{"formula": "reaction Ru(MeCp)2* + O* → Ru(MeCp)* + cyclo[C(CH3)(O)CHCHCHCH]* on Ru(0001)", "xc": "RPBE//rev-vdW-DF2", "remark": "this method puts whole depositions too far uphill", "ΔrE for separately adsorbed species [eV]": -0.42}
{"formula": "reaction MoCp(CO)2(NO)* → MoCp(CO)(NO)* + CO* on Mo(321)", "xc": "rev-vdW-DF2", "remark": "this method puts whole depositions too far uphill", "ΔrE for separately adsorbed species [eV]": -0.23}